According to r2SCAN on HSE06 geometries, Re_Hf in m-hafnium dioxide (charge +2, spin 1/2, about C1 symmetry, nucleus: Hf with 7 O at 2.03 to 2.24 Å, 3.43 Å from the atom with the most spin) has a spin density integrated over the atom's Voronoi cell of 0.006 electrons.